Computed values

HSE06 gives tetragonal TiSiC2 [P-4m2, tetragonal] (+1.6% uniaxial strain along [100]) a calculated band gap of 1.7 eV.
HSE06 predicts that hexagonal In3P2As [P63mc, hexagonal] (remark: doubtful: it includes the strain energy of another functional's geometry) has a formation energy of -0.3 eV per atom.
Experimentally, unstrained Cu2O (cuprite, Pn-3m) has a band gap of 2.06 eV. LDA gives Cu2O [Pn-3m] (+1.5% shear strain between [110] and [001]) a calculated band gap of 0.6 eV.
r2SCAN+SOC predicts that In2Al5P4As3 [R3m] has a formation energy of -0.6 eV per atom.
HSE06 predicts that tetragonal Ge3Si [P-4m2, tetragonal] (at 2 GPa) has a calculated band gap of 1.0 eV.
HSE06 predicts that tetragonal SrMgZnSi2 [I-4m2, tetragonal] has a bulk modulus of 61 GPa.
HSE06 predicts that SrCa4CdSe6 [C2/m] has a lattice constant a of 7.274 Å, a lattice constant b of 12.71 Å, a lattice constant c of 7.270 Å, a density of 4.359 g/cm³, a mean distance to the nearest neighbour of 2.919 Å and a β of the conventional cell of 109.0 °.
PBEsol gives rhombohedral KCoSe2 [R3m, rhombohedral] a bulk modulus of 60 GPa.
Experimentally, CuAlSe2 (I-42d) has a band gap of 2.67 eV (direct). HSE06+D3 predicts that CuAu-ordered CuAlSe2 [P-4m2, tetragonal] has a calculated smallest direct gap of 2.136 eV.
optB88-vdW gives tetragonal PtRuCuAl [P42/mmc, tetragonal] (on the lattice of PtAgCuAl) a density of states within about 0.2 eV of the Fermi level of 1.326 states/eV per atom.
PET-OMat-S (machine-learned potential) gives orthorhombic Ta2ZrN3 [Ima2, orthorhombic] (remark: without LO-TO splitting) a highest zone-center phonon frequency of 643 cm⁻¹.
PBEsol predicts that Sr2NF [R-3m] has a formation energy of -1.9 eV per atom.
r2SCAN gives tetragonal SrAu2MgSn [I-4m2, tetragonal] a formation energy of -0.7 eV per atom.
HSE06 gives tetragonal Rb2MgSnSe4 [I-4, tetragonal] a calculated band gap of 2.8 eV.
MACE-MPA-0 (machine-learned potential) gives SrGdO4 [Cm] (on the lattice of SrLaO4) a lowest optical phonon at the zone centre (negative if imaginary) of 81.61 cm⁻¹.
r2SCAN predicts that tetragonal Zr2GeSiO8 [I-4, tetragonal] has a formation energy of -3.1 eV per atom.
PBEsol predicts that monoclinic Ga2BAlN3P [Pm, monoclinic] (remark: without LO-TO splitting) has a highest zone-center phonon frequency of 857 cm⁻¹.
LDA (VWN) predicts that B2 ZrRu has a density of states within about 0.4 eV of the Fermi level of 0.406 states/eV per atom.
r2SCAN gives tetragonal SbAsO4 [I41md, tetragonal] a hole mass (harmonic mean over directions) of 0.870 m_e.
PBEsol predicts that tetragonal Cs2CdH4 [I4/mmm, tetragonal] has a bulk modulus of 17 GPa.
PBEsol predicts that hexagonal MgLaSn [P63/mmc, hexagonal] has a volume of 27 Å³ per atom.
SevenNet-0 (machine-learned potential) predicts that monoclinic Mo3RuCN3 [Pm, monoclinic] has a volume of 10 Å³ per atom.
r2SCAN+D3(BJ) predicts that triclinic Mo2O2BrCl7 [P1, triclinic] has a density of 3.215 g/cm³, a mean distance to the nearest neighbour of 2.105 Å, a lattice constant a of 6.256 Å, a lattice constant b of 6.304 Å, a lattice constant c of 8.040 Å and a mean distance from Cl to its nearest neighbour of 2.294 Å.
PBEsol gives Sc6NiRu2Ir3 [C2/m] (+1% uniaxial strain along [010]) a density of states within about 0.4 eV of the Fermi level of 0.351 states/eV per atom, an energy relative to the unstrained cell of 1.099 meV/atom and a uniaxial stress, positive in tension of 2.067 GPa.